DFT results

tetragonal Ga2Pd2Sm (space group I4/mmm) by DFT (LDA) -> theoretical bandgap energy 0.0 eV
Ce2TeS (space group P4/mmm), -1% biaxial strain in the (100) plane by PET-OMat-S (machine-learned potential) -> cell volume per atom 28 Å³ per atom
cubic calcium chloride (space group Fm-3m), +1.12% shear strain between [110] and [001] by HSE06@PBE -> theoretical lowest direct bandgap 6.413 eV [experimental value: unstrained CaCl2 (Pnnm): band gap 10.5 eV (single crystal, XPS and quantum yield)]
chalcopyrite magnesium silicon phosphide, +1.6% uniaxial strain along [001], other dimensions held by DFT-PBEsol -> electron band mass 0.35 m0
Zn6SeTe5 (space group P3m1), -2% uniaxial strain along [1-100] by DFT-PBEsol -> unit cell dimension a 4.180 Å, unit-cell parameter c 20.95 Å, density ρ 5.729 g/cm³, mean nearest-neighbour (NN) spacing 2.565 Å, distance from tellurium to the closest atom in its first coordination shell 2.596 Å, longest Te bond length in the first coordination shell 2.637 Å
ZnTlGaO4 (space group R3m), +2% uniaxial strain along [11-20] by vdW-DF-cx -> theoretical lowest direct bandgap 0.327 eV
LuBa2Cu3O6 (space group P4/mmm), +1.6% uniaxial strain along [001] by DFT-r2SCAN -> E_strain 0.974 meV/atom, uniaxial stress σ (positive in tension) 1.665 GPa
tetragonal Ti2LaLiO6 (space group I-42m), at 3 GPa by DFT-PBE -> theoretical bandgap energy 2.2 eV
trigonal AlGa3N4 (space group P3m1), -1.2% biaxial strain in the (10-10) plane by DFT-PBEsol -> cell volume per atom 11 Å³ per atom
GeSiO4 (space group I-4), -1% uniaxial strain along [100] by DFT-PBE -> electron band mass 0.56 m0
antiperovskite ZnNi3C by SevenNet-0 (machine-learned potential) -> E_form -0.1 eV/atom
nevskite (BiSe) (space group P-3m1), -0.8% biaxial strain in the (0001) plane by SevenNet-l3i5+D3(BJ) (machine-learned potential) -> E_strain 0.549 meV/atom, mean in-plane normal stress in the tension-positive convention -0.387 GPa